Computed values

| compound | symmetry | case | functional | computed bandgap [eV] |
|---|---|---|---|---|
| WPt4Al3 | P4/mmm | - | HSE12+SOC | 0.00 |
| InScS₂ | P6₃/mmc | (0001) plane strained biaxially by -1.5% | r2SCAN+rVV10 | 0.62 |